First-principles data

Measurements on KIrO3 (KSbO3 type, Pn-3) find a density of 6.5 g/cm³. Calculations on KIrO₃ (space group #63) with PBE yield a density of 6.92 g/cm³, an energy above competing phases of 32 meV/atom, a cohesive energy of 4.59 eV/atom and a states at Fermi level of 0.51 per eV per atom. With r2SCAN+U, we obtain for Cr₃F₈ (space group #2) (remark: the magnetic order is undecided) a net moment of 0.0 μB per atom. Calculations on (H₃O)I·H₂O (space group #26) with r2SCAN+rVV10 yield a volume of 12 Å³ per atom. With PBE, we obtain for MgAu₂In (space group #225) a shear modulus of 15 GPa and a Young's modulus of 41 GPa.